When tetragonal Y₂MgAu₄Zn₃ (P4̄m2, No. 115) is calculated with r2SCAN, the nearest-neighbour bond length d(Au–Zn) is 2.50 Å, the nearest-neighbour bond length d(Mg–Au) is 2.69 Å and the nearest-neighbour bond length d(Y–Zn) is 3.17 Å.